Simulation summary

Within hybrid DFT (HSE06), hexagonal HgCoZr (space group P-62m) (remark: doubtful) is found to have an E_form of -0.1 eV per atom.
Within GAM, CeAu4Zn2 (space group I4/mmm) is found to have a DOS within ~0.4 eV of EF of 1.446 states/eV per atom, a spin polarization around the Fermi energy of 71.39 % and a highest spin moment of any atom of 1.117 Bohr magnetons.
Within DFT (r2SCAN), Mn incorporated on the Ti sublattice in orthorhombic Rh5Ti (space group Cmmm) (substitution level 1/6) is found to have a substitution energy E_sub of 1.8 eV.
Y8C3NS4 (space group R-3m) was studied in HSE03, where its DOS within ~0.4 eV of EF equals 0.133 states/eV per atom.
Within vdW-DF2, a neutral H interstitial in RuIrO4 (space group I41md) (24-atom cell) is found to have a DOS within ~0.4 eV of EF of 0.456 states/eV per atom.
Within DFT (PBEsol), orthorhombic Sc2CaO4 (space group Cmcm) (remark: doubtful) is found to have a harmonic average of the effective mass of holes over crystal directions of 1.262 m0.
Within PET-MAD-S 1.6+D3(BJ) (machine-learned potential), Bi4TeSe3S2 (space group Cm) is found to have a K0 of 35 GPa.
Within r2SCAN+rVV10, paramontroseite VO2 is found to have a DOS within ~0.4 eV of EF of 0.399 states/eV per atom, a spin polarization around the Fermi energy of 99.90 % and a highest spin moment of any atom of 0.909 Bohr magnetons.